First-principles data

a free-standing (110) film of 6 cation layers cut from tetragonal (P42/nmc) Hf0.5Zr0.5O2, indexed on a 3.6 × 3.6 × 5.2 Å cell, Hf and Zr in alternate planes, with 2 × (O added as a peroxide) on each face per 26 Å² cell by r2SCAN+rVV10 (remark: not checked against measurements; it may have no barrier to the lower form; only metastable) => surface energy per unit area (mean of both faces, relative to the crystal and free O2 at 0 K) 2.3 J/m², E$_{form}$ from bulk monoclinic P21/c and free molecular O$_2$ at 0 K 716.8 meV per cation, peroxide formation energy per added O, referenced to the clean slab and O$_2$ (negative = exothermic) 0.071 eV, energy relative to the most stable structure found for this film 72 meV per cation, size of the vacuum-level shift from one face to the other 0.01 eV, Δ(E$_{vac}$ − E$_{VBM}$) relative to the bare film (bulk VBM, mean of the two faces) 1.42 eV
slab model of the tetragonal ZrO$_2$ (001) surface (P42/nmc, free-standing, 6 cation layers), indexed on a 3.6 × 3.6 × 5.2 Å cell, with 2 × (O replaced by 2 F) on each face per 26 Å² cell by r2SCAN+rVV10 (remark: not checked against measurements; it may have no barrier to the lower form; only metastable) => surface energy per unit area (mean of both faces, relative to the crystal and free HF and H2O at 0 K) -0.9 J/m², energy above the monoclinic bulk (space group P21/c), with HF and H$_2$O referenced to the free molecules at 0 K -174.6 meV per cation, formation energy of the F-substituted slab from the clean slab and HF with loss of H$_2$O, per O replaced by 2 F (negative if favourable) -2.036 eV, energy relative to the most stable structure found for this film 107 meV per cation, size of the vacuum-level shift from one face to the other 0.03 eV, Δ(E$_{vac}$ − E$_{VBM}$) relative to the bare film (bulk VBM, mean of the two faces) 0.59 eV
freestanding (-111)-oriented monoclinic HfO$_2$ (P21/c) thin film with a thickness of 6 cation layers, 2×1 cell, bare by one-shot HSE06 on r2SCAN+rVV10 orbitals and geometries (remark: not checked against measurements) => surface energy per unit area (mean of both faces) 1.1 J/m², energy with respect to the bulk monoclinic (P21/c) phase 255.7 meV per cation